{"compound": "Ga interstitial near the amorphous Al2O3/amorphous InGa3Zn2O8 interface", "system": "6.7 Å into the amorphous InGa3Zn2O8 from interface 1, bonded to 5 O at charge +3", "method": "HISS", "remark": "one site in one model; shallow levels aren't counted; includes a wider rearrangement of the stack; the defect moves or rebonds away from this site", "thermodynamically stable charge state for all Fermi levels in the gap of amorphous InGa3Zn2O8 [e]": 3}